Al4Ru5Ce [C2/m], spin-unpolarized; r²SCAN; energy of formation: -0.6 eV per atom